Computed values

HSE predicts that trigonal AlIn₂PSb₂ (space group P3m1) has a calculated ε(lowest unoccupied) − ε(highest occupied) of 0.181 eV.
HSE predicts that the neutral V_Nb defect (next to 2 Ge and 12 Nb) in orthorhombic GeNb₈ (space group Fmmm) (36-atom supercell, Ge-rich conditions) (remark: doubtful: it includes the strain energy of another functional's geometry) has a defect formation energy of 2.26 eV.
HISS gives hexagonal Cu₅In(10-10) (space group P-62m) (thickness t = 4.0 Å) a calculated bandgap energy of 0.00 eV.
rVV10 gives the Pt_Ag defect in orthorhombic Ag₂Ge₄La₃Rh₂ (space group Immm) (1-in-6 replacement) a density of states within about 0.4 eV of the Fermi energy of 0.648 states/eV per atom.
MACE-MPA-0 (machine-learned potential) gives tetragonal Co₂V₂Zn (space group P4/mbm) an atomic volume of 12.3 Å^3/atom.
vdW-DF predicts that Sc8C3O (space group R-3m) has a density of states within about 0.4 eV of the Fermi energy of 0.691 states/eV per atom.
r²SCAN predicts that tetragonal triiron aluminide(100) (space group I4/mmm) (thickness t = 4.0 Å) has a calculated bandgap energy of 0.00 eV. As measured, bulk Fe3Al (Fm-3m) has a band gap of 0 eV (metallic, no gap).
r²SCAN gives Ba3Cr2O8 (space group R-3m) a density of states within about 0.4 eV of the Fermi energy of 0.396 states/eV per atom, a spin polarization P close to the Fermi level of 100 % and a largest local magnetic moment (spin contribution) of 0.974 μB.
rVV10 gives the Bi_Hf defect in triclinic HfSe₃Sn (space group P-1) (1-in-6 replacement) a length of lattice vector a of 3.971 Å, a lattice constant b of 7.385 Å, a c of 9.595 Å, an average distance from the dopant site to its 6 nearest neighbors of 2.982 Å and a change in average atomic volume of 1.153 %.
WC predicts that the Cu_Pd defect in orthorhombic ClF₃K₂Pd (space group Amm2) (1-in-4 replacement) has a M_tot per cell of 1 μB and a largest local magnetic moment (spin contribution) of 0.576 μB.
r2SCAN+SOC gives W substituting for Zr in ZrZn3 (space group Pm-3m) (1 in 8) a density of states within about 0.4 eV of the Fermi energy of 0.544 states/eV per atom.
HISS predicts that an atomically thin sheet of monoclinic S₄SnV (space group C2/m) (thickness 1 layer) has an IP of 6.79 eV.